{"compound": "HfCp2Cl2 adsorbed on bare W(110)", "system": "coverage 0.88 × 10¹⁴ cm⁻², molecular state", "method": "r2SCAN+rVV10", "remark": "this method missed its lab check; at best metastable, as a reacted form is lower in r2SCAN+rVV10", "E_slab+ads − E_slab − E_ads,free [eV]": -2.28}
{"compound": "SiH2(NHtBu)2 adsorbed on α-cristobalite SiO2(101) with 4.9 single silanols per nm²", "system": "coverage 0.61 per nm², intact", "method": "RPBE-D3//r2SCAN+rVV10", "remark": "the same calculation in r2SCAN+rVV10 missed its lab check", "E_slab+ads − E_slab − E_ads,free [eV]": -1.07}
{"compound": "Ni(111) with adsorbed MoO2Cl2 and no other surface species or termination layer", "system": "coverage 1.20 × 10¹⁴ cm⁻², molecular state", "method": "r2SCAN+rVV10", "remark": "this method missed its lab check; at best metastable, as a reacted form is lower in r2SCAN+rVV10", "E_slab+ads − E_slab − E_ads,free [eV]": -2.45}
{"compound": "SiH2(NHtBu)2 adsorbed on hydroxylated monoclinic HfO2(-111), with 2.3 terminal OH and 2.3 bridging OH per nm²", "system": "coverage 0.76 × 10¹⁴ cm⁻², molecular state", "method": "r2SCAN+rVV10", "remark": "not checked against measurements", "E_slab+ads − E_slab − E_ads,free [eV]": -1.73}
{"compound": "AlCl3 on F-terminated Si(111), all top-layer Si dangling bonds capped by F", "system": "coverage 0.87 × 10¹⁴ cm⁻², molecular state", "method": "RPBE-D3//r2SCAN+rVV10", "remark": "not checked against measurements; an idealized termination; counts from the monomer, though the vapour can be largely dimers", "E_slab+ads − E_slab − E_ads,free [eV]": -0.36}
{"compound": "CO on Cl/Rh(111) at an Cl precoverage of 3.0 atoms/nm²", "system": "slab area 1.01 × 10⁻¹⁴ cm² per cell", "method": "RPBE//rev-vdW-DF2", "remark": "the same calculation in rev-vdW-DF2 missed its lab check on clean surfaces", "chemisorption or physisorption energy (negative if bound) [eV]": -1.55, "shift in adsorption energy vs. the clean surface (positive if weaker) [eV]": 0.04}
{"compound": "NiI2 adsorbed on Al/Ni-terminated NiAl(110)", "method": "optB88-vdW//rev-vdW-DF2", "remark": "the same calculation in rev-vdW-DF2 missed its lab check", "chemisorption or physisorption energy (negative if bound) [eV]": -3.52, "formation energy, ΔE_form, using solid Ni, HI gas and H2 gas as references [eV]": -2.79}
{"compound": "EtNH2 adsorbed on bare α-Al2O3(0001)", "system": "coverage 0.73 × 10¹⁴ cm⁻², molecular state", "method": "r2SCAN+rVV10", "E_slab+ads − E_slab − E_ads,free [eV]": -2.15}